- α-Al2O3 (space group R-3c), Pt on Al's site, charge +2, spin 1/2, about C1 symmetry, nucleus: Al with 6 O at 1.84 to 1.97 Å, 3.35 Å from the atom with the most spin: PBEsol on HSE06 geometries (remark: the isotropic part lacks core polarization) isotropic hyperfine parameter a for ²⁷Al -6.79 MHz, ²⁷Al dipolar hyperfine coupling b (A_∥ = a_iso + 2b) 0.44 MHz
- wurtzite AlN (space group P63mc), Ge on Al's site next to interstitial N, charge -1, spin 1/2, about Cs symmetry, nucleus: Al with 4 N at 1.89 to 1.91 Å, 2.72 Å from the atom with the most spin, mean of 2 alike: DD-PBE0 on HSE06 geometries (remark: this charge is never the stable one; the isotropic part lacks core polarization) isotropic hyperfine parameter a for ²⁷Al -11.0 MHz, ²⁷Al dipolar hyperfine coupling b (A_∥ = a_iso + 2b) 2.69 MHz